Computed values

[DFT (PBEsol)] lanthanum silver molybdenum oxide (LaAgMo2O8) (space group I-4), +1.5% biaxial strain in the (001) plane: lowest q = 0 optical phonon frequency ν_opt (minus sign if imaginary) = 66.83 cm^-1, relative permittivity εr (electronic contribution, averaged over directions) = 4.976, long-wavelength refractive index n∞ averaged over polarisation directions = 2.231, optical birefringence (extraordinary minus ordinary) = -0.035